{"compound": "rhombohedral Cr3SnS8", "space_group": "#166", "method": "r²SCAN", "resistivity times mean free path along worst axis [×10⁻¹⁶ Ω m²]": 46.8, "spin polarisation of current [%]": 28}
{"compound": "Mg3Ag3Au2", "space_group": "Pmmm", "method": "r²SCAN", "resistivity times mean free path along worst axis [×10⁻¹⁶ Ω m²]": 10.6}
{"compound": "tetragonal GdCo2B2C", "space_group": "#139", "method": "r²SCAN", "resistivity times mean free path along worst axis [×10⁻¹⁶ Ω m²]": 34.4}
{"compound": "tetragonal Zr5Mo", "space_group": "#123", "method": "r²SCAN", "resistivity times mean free path along worst axis [×10⁻¹⁶ Ω m²]": 17.0}